First-principles data

Within r²SCAN+rVV10, Pt(001) on Sc2Si2O7(110) (thortveitite structure) is found to have a metal–substrate distance of 2.00 Å.
Within r²SCAN+rVV10, Ag(111) on AlN(11−20) (wurtzite structure) is found to have a metal–substrate distance of 2.27 Å.
Within r²SCAN+rVV10, Sn-terminated SrSnO3 (010) (orthorhombic perovskite structure) with a NiAl (110) overlayer is found to have a metal–substrate distance of 1.72 Å.
Within r²SCAN+rVV10, TiO2 (101) (rutile structure) with an Ir (001) overlayer is found to have a metal–substrate distance of 1.53 Å.
PtSi (111) (MnP structure) with an Os (0001) overlayer was studied in r²SCAN+rVV10, where its metal–substrate distance equals 2.12 Å.
Tl(0001) on MgWO4(010) (wolframite structure) was studied in r²SCAN+rVV10, where its metal–substrate distance equals 2.84 Å.
Within r²SCAN+rVV10, HfSiO4 (100) (zircon structure) with a Pt (111) overlayer is found to have a metal–substrate distance of 2.01 Å.
Nb2O5 (111) (B-type pentoxide structure) with a Pb (001) overlayer was studied in r²SCAN+rVV10, where its metal–substrate distance equals 2.33 Å.